Computed values

Compound & Space group & Functional & Remark & V/N [Å3/atom] \\
\hline
CaSn4Se6 & Cmm2, orthorhombic & DFT-PBEsol & - & 26.8 \\
CrNiP & Pnma & PET-OMat-S (machine-learned potential) & not the ground state & 11.5 \\
ZrTa7Co2Ni2 & Cmm2, orthorhombic & MACE-MPA-0 (machine-learned potential) & - & 16.0 \\
TaAg2 & P6/mmm & DFT (r2SCAN) & - & 17.0 \\
TaWMo2P4 & P3m1 & PET-OMat-S (machine-learned potential) & - & 14.9 \\
ZrTa2MoGe2 & Fmm2 & PET-OMAD-S (machine-learned potential) & - & 16.8 \\
Pt2ZnAu & C2/c, monoclinic & PET-OMAD-S (machine-learned potential) & - & 15.1 \\
BeCdSe2 & Pmn21 & DFT (r2SCAN) & - & 22.3 \\
Sc4RuPd2Zn & C2/m, monoclinic & DFT (r2SCAN) & - & 17.6 \\
Ag2InGaSe2Te2 & C2, monoclinic & hybrid DFT (HSE06) & - & 29.5 \\
Al3Ga3P5As & P1, triclinic & r2SCAN+D3(BJ)-ATM & - & 20.6 \\
disilicon carbide & I-4m2, tetragonal & DFT-PBEsol & - & 12.9 \\